Computed values

formula  system  method  remark  isotropic component of the germanium-73 hyperfine tensor [MHz]  b(⁷³Ge) (hyperfine tensor with A∥ = a + 2b) [MHz]
diamond-cubic germanium  (v_Ge–v_Ge) defect complex, at the measured lattice, charge -3, spin 1/2, about C1 symmetry, nucleus: Ge with 3 Ge at 2.50 to 2.52 Å, 5.36 Å from the atom with the most spin  DD-PBE0 on HSE06 geometries  probably depends on the cell's size; sensitive to the k-mesh; the isotropic part lacks core polarization  -59.5  -1.20